Task: estimate the RPBE//rev-vdW-DF2 result for N-N bond scission in adsorbed N₂ to give 2 N* on Rh(111).
Answer: activation barrier from the adsorbed reactant 2.58 eV and energy of the transition state relative to the gas-phase reactant 2.37 eV

Q: What does LC-ωPBE-D3(BJ)/SMD//B3LYP-D4 give for Ge-O bond breaking by H2O in the water-solvated GeCl₂(OH)-OGeH₃ cluster model of GeO₂ (pure water, 3 explicit water molecules added, via the associative pathway) (remark: this method missed its lab check)?
A: The Gibbs energy of the reactant complex relative to the separated reactants (25 °C) is 15.8 kJ/mol, the Gibbs energy of the first transition state relative to the separated reactants (Ge-O forms, 25 °C) is 32.4 kJ/mol, the Gibbs energy of the first intermediate relative to the separated reactants (adduct, 25 °C) is 16.7 kJ/mol, the Gibbs energy of the second transition state relative to the separated reactants (H transfer, 25 °C) is 28.9 kJ/mol, the Gibbs energy of the second intermediate relative to the separated reactants (adduct, 25 °C) is 27.6 kJ/mol and the Gibbs energy of the third intermediate relative to the separated reactants (adduct, 25 °C) is 20.0 kJ/mol.

Q: What does RPBE-D3//r2SCAN+rVV10 give for butanal adsorbed on amorphous SiO2 with 4.1 OH per nm² (adsorbed as the whole molecule, 0.69 per square nanometre) (remark: the same calculation in r2SCAN+rVV10 missed its lab check; one small patch, and a learned potential made the glass; the surface is metastable, as it has a lower form; at best metastable, as a reacted form is lower in r2SCAN+rVV10)?
A: The adsorption energy (negative if bound) is -1.11 eV.

Task: estimate the r²SCAN result for an O atom (bonded to 2 In and 2 Zn; 2.70 Å from the defect) at interstitial H (charge +1; as a hydroxyl; nearest metals Zn at 2.5 Å, Zn at 2.6 Å, In at 2.6 Å, In at 2.6 Å and In at 2.8 Å) in amorphous indium gallium zinc oxide with an atomic ratio of In:Ga:Zn = 5:1:6 (remark: not checked against measurements; a learned potential made the glass; without the cell's charged background, about 0.2 eV higher per unit of positive charge; with the core hole its sign may differ).
Answer: initial-state O 1s binding-energy shift (relative to its element's mean in the defect-free film) 0.12 eV and initial-state O 1s binding-energy shift (relative to the same atom without the defect) -0.08 eV